{"formula": "decomposition of surface-bound MoCl₄ to surface-bound MoCl₃ and Cl on Mo(110) with 7.1 coadsorbed CH₃ per nm²", "case": "cell cross-section 1.12 nm^2", "xc": "RPBE//rev-vdW-DF2", "energy of the transition state relative to the gas-phase reactant [eV]": 1.31, "energy of the transition state less that on the clean surface, both relative to the gas [eV]": 4.74}
{"formula": "reaction RhCl3* → RhCl2* + Cl* on Si-terminated MnP-type RhSi(011) (axes b < a < c) precovered with 3.8 N(CH3)2 per nm²", "case": "cell cross-section 1.58 nm^2", "xc": "harmonic transition-state theory on RPBE//rev-vdW-DF2", "remark": "the layer rearranges into a higher form than its reference, and a lower one may exist; may be too fast, as any rise to the separated fragments isn't counted", "log10 of the reaction probability per collision from the gas (300 °C, if the layer doesn't block it)": 0.0}
{"formula": "amorphous SiO₂ surface model (OH coverage = 4.1 nm⁻²)", "case": "band of the antisymmetric Si-O stretch of O bonded to two Si (the higher in wavenumber of 2 such; one mode per cell) at the reacting site after the step O-H* + O-SiH3* → (O)2SiH2* + H2 (earlier: SiH3(NiPr2) binds at O-H and loses NiPr2 as HNiPr2), supercell cross-section 1.5 nm²", "xc": "DFT (PBEsol)", "remark": "not checked against measurements; one small patch, and a learned potential made the glass; the product may have lower forms; rough, from few k-points", "infrared intensity (per cell, summed over both in-plane directions) [km/mol]": 550}
{"formula": "Mo substituting for Si at the Σ11 (113)[11̄0] symmetric tilt grain boundary in fluorite CoSi₂", "case": "1.07 solutes per nm² of boundary", "xc": "RPBE", "remark": "not checked against measurements", "segregation energy from the same sort of site in bulk CoSi2 (negative if bound) (most stable site) [eV]": -0.22}